r2SCAN run on cubic boron arsenide in F4̄3m, sulfur on the arsenic site (S_As), zero net charge, N↑ − N↓ = 1 finished: S–B distance to the 3 nearest B neighbors = 1.96 Å, spring constant along the S–B axis for each of the 3 nearest B atoms = 5.8 eV/Å², distance between S and its 4th closest B neighbour = 2.58 Å, spring constant along the line from sulfur to the 4th closest boron atom = 0.6 eV/Å²